Computed values

Crystal	System	Functional	Remark	Hafnium 4f7/2 ionisation energy referred to the adsorbate-free surface's vacuum level after calibration against a single measured line [eV]
hydroxylated monoclinic HfO2(-111) surface (2.3 terminal OH/nm², 2.3 bridging OH/nm²)	surface Hf atom (bonded to 6 O, and to F of the adsorbate; 1.9 Å below the adsorbate-free surface's top heavy atom) beside intact adsorbed HF, areal coverage of 0.76 per square nanometer	r²SCAN ΔSCF on r²SCAN+rVV10 geometries	its lab check passed, but had no case like this; its calibration, in a metal, may not carry over; at best metastable, as a reacted form is lower; less sure for a transition metal in a compound	21.63